Simulation summary

[PET-OMat-S (machine-learned potential)] NbTiHf₂Si₈ [C222], Vac(Si) (q = 0) (next to 2 Hf, 9 Si and 3 Ti), 36-atom simulation cell, with respect to the elemental phases (remark: doubtful): formation energy = 1.60 eV
[HSE06+D3(BJ)] Sn₃HfS₄Se₄ [P3m1], Hf(Sn) (q = 0) (site 1 of 3), 36-atom simulation cell, with respect to the elemental phases (remark: doubtful: it includes the strain energy of another functional's geometry): formation energy = -3.06 eV
[r²SCAN] PtCaP [P2₁3], Nᵢ (q = 0), 24-atom simulation cell, with respect to the elemental phases: formation energy = 0.68 eV
[HSE06] Ga2AlAs3 [Cc], neutral As vacancy (site 2 of 3), 48-atom cell, from the pure elements (remark: doubtful: it includes the strain energy of another functional's geometry): formation energy = 3.82 eV
[PBEsol] ZnPt₄La [F4̄3m], Vac(La) (q = 0), 24-atom simulation cell, with respect to the elemental phases: formation energy = 4.28 eV
[PBEsol] Zn₂Rh₂Sr [I4/mmm], Zn(Rh) (q = 0) (4-fold site), 30-atom simulation cell, with respect to the elemental phases: formation energy = -0.40 eV
[PBEsol] Sc₃Si₂ [P4/mbm], Vac(Sc) (q = 0) (4-fold site), supercell size: 30 atoms, chemical potential limit: Sc-rich: formation energy = 2.49 eV
[r²SCAN] SnGe2Te3 [Cm], neutral Te vacancy (site 4 of 6), 36-atom cell, from the pure elements: formation energy = 2.56 eV
[r²SCAN] Sn₂In₃Au₄Sb [P3m1], Vac(In) (q = 0) (site 1 of 3), 30-atom simulation cell, with respect to the elemental phases: formation energy = 0.71 eV
[N12] Ni₈ScLa₃ [Cm], Vac(La) (q = 0) (next to 1 La, 12 Ni and 3 Sc), 36-atom simulation cell, with respect to the elemental phases (remark: doubtful: it includes the strain energy of another functional's geometry): formation energy = -0.33 eV
[r²SCAN] Zn₂ZrSc [P4/mmm], Zn(Zr) (q = 0), 32-atom simulation cell, with respect to the elemental phases: formation energy = 0.66 eV
[OFR2] Ru₂ZrSc [Fm3̄m], Vac(Zr) (q = 0), 32-atom simulation cell, with respect to the elemental phases (remark: doubtful: it includes the strain energy of another functional's geometry): formation energy = 5.86 eV